rutile vanadium(IV) oxide [No. 136], +3% strain applied along the [100] axis by LDA -> D(E) averaged from about 0.2 eV below to about 0.2 eV above EF 0.692 states/eV per atom, spin polarization around the Fermi energy 41.42 %, largest single-site spin moment (m_max) 0.815 μB
Zn4SSe3 [No. 25], under 6 GPa by rev-vdW-DF2 (remark: doubtful: the average over energy may be far from the value at the Fermi level itself, and can even change the other way) -> D(E) averaged from about 0.2 eV below to about 0.2 eV above EF 0.220 states/eV per atom
Zn2SeTe [No. 156] by PET-OMat-S+D3(BJ) (machine-learned potential) -> B0 54 GPa
La2Rh2In [No. 127] by r2SCAN -> volumetric mass density 8.490 g cm⁻³, mean nearest-neighbour distance 2.910 Å, unit cell dimension a 7.685 Å, unit cell dimension c 3.964 Å, ⟨dNN⟩ (In site, 4-fold coordination) 2.987 Å